compound & symmetry & case & method & remark & top zone-centre optical mode [cm⁻¹] \\
\hline
CaYPt$_{2}$ & P4/mmm, #123 & - & r2SCAN meta-GGA & without LO-TO splitting & 234 \\
AgF$_{2}$H & P6$_{3}$/mmc, #194 & - & PET-MAD-S 1.6 (machine-learned potential) & without LO-TO splitting & 2222 \\
Pt$_{5}$GaP & P4/mmm, #123 & uniaxial strain ∥ [110]: -4.5%, transverse dimensions constant & r2SCAN meta-GGA & without LO-TO splitting & 391 \\
Au$_{2}$Cu$_{2}$In & C2/m, #12 & - & DFT (PBEsol) & without LO-TO splitting & 174 \\
brownmillerite barium indate & - & - & DFT (PBEsol) & without LO-TO splitting & 627 \\
RuPdZnGa & Pmmm, #47 & - & PET-OMAD-S (machine-learned potential) & without LO-TO splitting & 251 \\
Mg$_{2}$SnS$_{3}$O & Cm, #8 & [001]–[010] shear strain: +5.4% & r2SCAN meta-GGA & without LO-TO splitting & 570 \\
Mg$_{2}$PH & R-3m, #166 & - & PET-OMat-S (machine-learned potential) & doubtful: it relaxed to a cell whose proportions differ from the given one's by over 8%; without LO-TO splitting & 734 \\
Ti$_{5}$Ir$_{3}$ & P4/mmm, #123 & - & MACE-MPA-0 (machine-learned potential) & without LO-TO splitting & 346 \\
Si4GeSn3 & P2 & -1.2% uniaxial strain along [001] & r2SCAN meta-GGA & without LO-TO splitting & 423 \\
sodium metaborate (NaBO$_{2}$) & C2/c, #15 & cell parameters taken from AgBO$_{2}$ & MACE-MPA-0+D3(BJ) (machine-learned potential) & without LO-TO splitting & 1096 \\
CrB-type nickel monoboride & - & -1.5% [010] uniaxial strain & DFT (PBEsol) & without LO-TO splitting & 795 \\